DFT results

* amorphous In-Ga-Zn oxide (In:Ga:Zn = 1:3:6), Ga atom (bonded to 4 O; 3.58 Å from the defect) at interstitial H (charge -1; as a hydroxyl; nearest metals Zn at 2.5 Å, Ga at 2.5 Å, In at 2.6 Å, Zn at 2.6 Å and Zn at 2.9 Å): r2SCAN meta-GGA (remark: not checked against measurements; a learned potential made the glass; metals trap two of the electrons, and in HSE06 such forms are almost never as stable as charge +1; includes a lasting rearrangement of the glass; without the cell's charged background, about 0.2 eV higher per unit of positive charge; with the core hole its sign may differ) initial-state Ga 1s binding-energy shift (relative to its element's mean in the defect-free film) -0.44 eV, initial-state Ga 1s binding-energy shift (relative to the same atom without the defect) -0.13 eV
* gaseous MoMe3, name: trimethylmolybdenum: CCSD(T)//ωB97X-D3(BJ) (remark: not checked against measurements; a ground state's spin is unsure) adiabatic electron affinity 0.45 eV, anion vertical detachment energy 1.31 eV
* wurtzite AlN with Ca on 8.33% of the cation sites and Si on 8.33% of the cation sites, (0001) film at -2% biaxial strain, one quasi-random Al40Ca4Si4N48 cell: r2SCAN meta-GGA (remark: the same calculation in HSE06 missed its lab check) computed band gap (counting any defect levels) 3.75 eV
* vacuum-separated ZrO2 (011) slab containing 8 cation planes and constructed from the non-centrosymmetric orthorhombic structure (space group Pca2_1), polar c axis, 1 × (3 O → 2 N) per 38 Å² cell on each surface: one-shot HSE06 on r2SCAN+rVV10 orbitals and geometries (remark: this method missed its lab check; it may have no barrier to the lower form; only metastable; the k-mesh can miss a band edge) ionisation energy (from the bulk band edge, polarization's positive face) 6.50 eV, ionisation energy (from the bulk band edge, polarization's negative face) 7.44 eV